Computed values

H-decorated Σ27 (115)[1-10] STGB in face-centered cubic Cu, GB solute coverage = 1.0 atoms nm⁻² by RPBE (remark: the same calculation in r2SCAN missed its lab check; may depend on the cell's size) => lowest segregation energy E_seg,min with respect to the most stable solute site in bulk Cu (negative if bound) -0.10 eV
Mg diffusion along the coincidence interface of Cu(111) with bcc Ta(110), matched at 14:10 surface cells, rotated by 10.2°, Ta strained by 3.1% and -2.7% by DFT-PBEsol (remark: the same calculation in r2SCAN missed its lab check; an idealized interface) => segregation energy referenced to the solute's lowest-energy site in bulk Cu (negative values favor segregation) -0.17 eV
Au diffusion along the Cu(111)/Ti-terminated TiN(111) coincidence interface, periodic interface cell with 4:3 surface cells, 30° between the lattices, TiN strain -2.4% × -2.4% by DFT-r2SCAN (remark: this method missed its lab check; an idealized interface) => segregation energy referenced to the solute's lowest-energy site in bulk Cu (negative values favor segregation) -0.22 eV
Cl diffusion along the coincidence interface of Cu(111) with Ta-terminated WC-type TaN(0001), periodic interface cell with 4:3 surface cells, 30° between the lattices, TaN strain -0.6% × -0.6% by DFT-r2SCAN (remark: this method missed its lab check; an idealized interface; may depend on the cell's width) => segregation energy referenced to the solute's lowest-energy site in bulk Cu (negative values favor segregation) -1.17 eV